First-principles data

optB88-vdW predicts that Pb3Sn2Se5S [C2/m, monoclinic] (remark: doubtful: it includes the strain energy of another functional's geometry) has an enthalpy of mixing ΔH_mix from the C2/m end members Sn5Se5S and Pb5Se5S of -26.04 meV/atom.